Calculated properties

compound, space group, functional, transport spin polarization (negative if minority spins dominate) [%], ħω_p (minimum over directions) [eV], largest principal value of the plasma frequency tensor [eV], resistivity–MFP product [10⁻¹⁶ Ω m²], ρλ along the best axis [10⁻¹⁶ Ω m²], resistivity–mean free path product along the least favorable axis [10⁻¹⁶ Ω m²]
LaIr3Ge2, P6/mmm, DFT-r2SCAN, 0.00, 2.92, 7.47, 17.6, 8.4, 38.8